hcp Ru (336̄7)[11̄00] symmetric tilt grain boundary
functional: GGA-PBEsol
remark: not checked against measurements
work of separation (W_sep): 5.47 J/m2

MoCl₅(ads) on bare α-phase MoO₃(010), molecular adsorbate, areal density 0.77 nm⁻²
functional: rev-vdW-DF2//r²SCAN+rVV10
remark: not checked against measurements; the gap nearly closes, so it's sensitive to the cell and method
binding energy to the surface (negative if bound): -0.75 eV

α-cristobalite SiO2(101) with 4.9 single silanols per nm², Si atom (in C2H7O3Si; bonded to 3 O, and to O of the surface) of the adsorbed product of the step O-Si(nPr)(OMe)2* + H2O → O-Si(OH)(OMe)2* + C3H8 (earlier: Si(nPr)(OMe)3 binds at O-H and loses OMe as MeOH), coverage 0.61 per nm²
functional: PBEsol ΔSCF on r²SCAN+rVV10 geometries
remark: not checked against measurements; the product may have lower forms
core-level Si 2p3/2 binding-energy shift (relative to Si bonded to 3 O and C in gaseous Si(nPr)(OMe)3): 1.12 eV

electron-impact cracking of BaI₂ gas to BaI⁺ + I + 2e⁻
functional: CCSD(T)//ωB97X-D3(BJ)
remark: not checked against measurements
thermochemical threshold E_th(0 K): 8.78 eV